First-principles data

With r2SCAN on HSE06 geometries, we obtain for a defect pair of an oxygen substitutional on carbon and an oxygen substitutional on carbon (OC–OC) in 4H-SiC (4H polytype, charge -1, spin 1/2, on the hexagonal site of C and the hexagonal site of C, about C1 symmetry, nucleus: C with 4 Si at 1.86 to 1.94 Å, 4.68 Å from the atom with the most spin) (remark: in a test radical the isotropic part was over 25% off the all-electron value) an isotropic ¹³C hyperfine coupling constant of 32.2 MHz and an anisotropic ¹³C HFC A_aniso (A∥ = A_iso + 2A_aniso) of 2.10 MHz.
With PBEsol on HSE06 geometries, we obtain for the NV center (NC–VC) in diamond (C) (charge -2, spin 1/2, about Cs symmetry, nucleus: C with 4 C at 1.53 to 1.55 Å, 2.45 Å from the atom with the most spin, mean of 2 alike, the higher in isotropic coupling's size of 2 such) an isotropic ¹³C hyperfine coupling constant of 20.3 MHz, an anisotropic ¹³C HFC A_aniso (A∥ = A_iso + 2A_aniso) of 2.38 MHz and a net unpaired spin inside the atomic Voronoi polyhedron of 0.020 electrons.